[GGA-PBEsol] trigonal ordered In0.5Ga0.5N [No. 156], +2.4% biaxial strain parallel to (0001), zero out-of-plane strain (remark: doubtful: the gap is so narrow that the bands may be inverted): electron band mass = 0.03 m_e
[optB86b-vdW] trigonal BeCdSSe [No. 156], -1.5% (0001) biaxial strain: electron band mass = 0.14 m_e
[GGA-PBE] calcite LuBO3 [R-3c]: electron band mass = 0.47 m_e
[r²SCAN] antifluorite Rb2Se [Fm-3m]: electron band mass = 0.33 m_e